Calculated properties

Calculations on ordered Mg₀.₇₅Zn₀.₂₅Po (P4̄3m) with r2SCAN+rVV10 yield an electric field gradient V_zz at Mg of 0.26 ×10²¹ V/m², a magnesium electric field gradient (EFG) asymmetry parameter of 0.00, a magnitude of the Mg quadrupole coupling constant of 1.26 MHz, a Mg NQR frequency ν_NQR (highest line) of 0.377 MHz, an electric field gradient V_zz at Zn of 0.00 ×10²¹ V/m² and an electric field gradient V_zz at Po of 28.0 ×10²¹ V/m². Calculations on YNi2Ge (R-3m) with r²SCAN yield an electric field gradient V_zz at Y of -8.07 ×10²¹ V/m², an yttrium electric field gradient (EFG) asymmetry parameter of 0.00, an electric field gradient V_zz at Ni of 4.15 ×10²¹ V/m², a nickel electric field gradient (EFG) asymmetry parameter of 0.00, a magnitude of the Ni quadrupole coupling constant of 16.3 MHz and a Ni NQR frequency ν_NQR (highest line) of 8.13 MHz. With r2SCAN+rVV10, we obtain for InSr₂SbS₅ (Cmc2₁) an electric field gradient V_zz at In of 8.31 ×10²¹ V/m², an indium electric field gradient (EFG) asymmetry parameter of 0.68, a magnitude of the In quadrupole coupling constant of 155 MHz, an In NQR frequency ν_NQR (highest line) of 24.9 MHz, an electric field gradient V_zz at Sb of -14.8 ×10²¹ V/m² and an antimony electric field gradient (EFG) asymmetry parameter of 0.05. With r²SCAN, we obtain for CuNi₂Co (Pmmm) an electric field gradient V_zz at Co of 1.73 ×10²¹ V/m², a cobalt electric field gradient (EFG) asymmetry parameter of 0.42, a magnitude of the Co quadrupole coupling constant of 17.6 MHz, a Co NQR frequency ν_NQR (highest line) of 3.70 MHz, an electric field gradient V_zz at Ni of -1.33 ×10²¹ V/m² and a nickel electric field gradient (EFG) asymmetry parameter of 0.60.